- aqueous-phase scission of the gallium–phosphorus bond in GaCl<sub>2</sub>(H<sub>2</sub>O)-PH<sub>2</sub> (a molecular model for GaP) by H<sub>3</sub>PO<sub>4</sub>, explicit solvation by 3 further H2O, 1 mol dm⁻³ etchant, mechanism in which the metal first coordinates the new ligand: r2SCAN-D4/SMD//B3LYP-D4 (remark: this method missed its lab check; the metal has fewer neighbors than in many solids, so may react far more easily than its film; the metal may hold too few waters; ωB97M-V's barriers on metals are below measured ones) Gibbs free energy barrier at 25 °C (largest rise from the reactants or any preceding minimum) 35.8 kJ mol⁻¹, lg(k/s⁻¹) per bond from Eyring theory at 25 °C and c(etchant) = 1 mol/L 6.5
- am-InGaZnO<sub>4</sub>, O atom (bonded to 3 In and 1 Ga; 2.95 Å from the defect) at interstitial H (charge +1; as a hydroxyl; nearest metals Ga at 2.5 Å, In at 2.6 Å, In at 2.8 Å, Zn at 2.8 Å and Ga at 2.8 Å): HSE06 on r2SCAN geometries (remark: such values missed their lab check; a learned potential made the glass; the sign means little, as η is near 1) ¹⁷O C_Q -4.12 MHz
- NiAl [No. 221], freestanding 0.61 nm (110) film, slab of 3 atomic layers, ordered O adlayer (8.6 atoms/nm²) on the top surface, 300 K, transport along [001]: PBEsol on rescaled r2SCAN geometries (remark: not checked against measurements) width-normalised Sharvin conductance G<sub>Sh</sub>/W 6.64 G₀/nm, Sharvin conductance per unit cross section G<sub>Sh</sub>/A 0.848 ×10¹⁵ S/m², bulk-normalized ballistic conductance per area 0.852, ratio of electrical conductivity to that of the bulk for a common constant relaxation time 0.537, ballistic conductance relative to the clean film along the same crystal direction 0.706
- gas-phase dissociation AlCl(NHtBu)⁻ → Al(NHtBu) + Cl⁻: ωB97M-V//ωB97X-D3(BJ) (remark: not checked against measurements) 0 K dissociation energy 1.44 eV
- the gas-phase dissociation PtI2⁺ → PtI⁺ + I: ωB97M-V//ωB97X-D3(BJ) (remark: not checked against measurements; unsure, as CCSD(T) disagrees; includes a large, rough spin-orbit shift; the ion may have a lower form) 0 K dissociation energy 1.68 eV
- wurtzite AlN with 2.08% Zn on the cation sublattice and 2.08% O on the anion sublattice, zero stress, one Al<sub>47</sub>ZnN<sub>47</sub>O SQS supercell, coherent switching path through the planar layered-hexagonal structure: r²SCAN half of the polarisation reversal 2P_s along the c-axis 133.8 μC/cm2
- gaseous AlMe(SiMe3), name: methyl(trimethylsilyl)aluminium: ωB97M-V//ωB97X-D3(BJ) root-mean-square orbital radius r<sub>rms</sub> of the electron removed by vertical ionization 2.1 Å
- elementary step CH<sub>3</sub>CH(CH<sub>3</sub>)NCCH<sub>3</sub>* + * → CH<sub>3</sub>C(CH<sub>3</sub>)NCCH<sub>3</sub>* + H* on θ-CuAl<sub>2</sub>(001) with Al termination: harmonic transition-state theory on RPBE//rev-vdW-DF2 log10 of the forward rate coefficient in s⁻¹ at 200 °C 4.3, log10 of the forward rate coefficient in s⁻¹ at 300 °C 5.7, log10 of the forward rate coefficient in s⁻¹ at 400 °C 6.7, log10 k<sub>b</sub> (s⁻¹ per site, unit coverages) at 300 °C 7.6
- amorphous oxide with a metal composition of In:Ga:Zn = 4:2:3, O atom (bonded to 1 In, 2 Ga and 1 Zn; to 1 In and 2 Ga without the defect; 3.91 Å from the defect) at interstitial H (charge +1; as a hydroxyl; nearest metals Zn at 2.5 Å, Zn at 2.7 Å, Zn at 2.8 Å, In at 2.9 Å and Ga at 3.6 Å): LAK on r2SCAN geometries (remark: such values missed their lab check; a learned potential made the glass) ¹⁷O C_Q -4.44 MHz
- (101)-oriented α-cristobalite SiO<sub>2</sub> with surface Si–H species at an areal density of 4.9 nm⁻², reaction Si-H* + BuSH → Si-SBu* + H2 (BuSH = butanethiol), surface cell area 1.63 nm²: optB88-vdW//r2SCAN+rVV10 (remark: r2SCAN+rVV10 missed its lab check on barriers) activation barrier from the adsorbed state 2.02 eV, energy of the transition state with respect to the separated reactants 1.46 eV
- clean Ru(0001) surface, reaction SiH(NMe2)3 → Si(NMe2)3* + H* (SiH(NMe2)3 = tris(dimethylamino)silane) at a full inhibitor layer of aniline (bound by aniline → C6H6N* + ½ H2; 1.9 per nm²), less one molecule per cell,, 1.57 nm² supercell, gas pressure 10 Pa: transition-state theory on rev-vdW-DF2//r2SCAN+rVV10 (remark: not checked against measurements; an upper limit; with estimated vibrations) log10(net TOF / s⁻¹) at 150 °C, without competing reactions 4.3, log10(net TOF / s⁻¹) at 250 °C, without competing reactions 4.3, log10(net TOF / s⁻¹) at 350 °C, without competing reactions 4.2
- gas-phase reaction TiCp2Cl2 + HF → TiCpFCl2 + CpH: transition-state theory on ωB97M(2)//PBE0-D3(BJ) (remark: not checked against measurements; the barrier from the reactants' complex may be much higher) common logarithm of the pseudo-unimolecular rate constant in s⁻¹ at 200 °C with the co-reactant at 100 Pa -13.3, common logarithm of the pseudo-unimolecular rate constant in s⁻¹ at 300 °C with the co-reactant at 100 Pa -10.5, common logarithm of the pseudo-unimolecular rate constant in s⁻¹ at 400 °C with the co-reactant at 100 Pa -8.5